Simulation summary

gas-phase dissociative ionization e⁻ + Sn(nBu)Cl2 → Sn(nBu)Cl⁺ + Cl + 2 e⁻ | B2GP-PLYP-D3(BJ)//ωB97X-D3(BJ) (remark: not checked against measurements) | thermochemical threshold at 0 K: 10.40 eV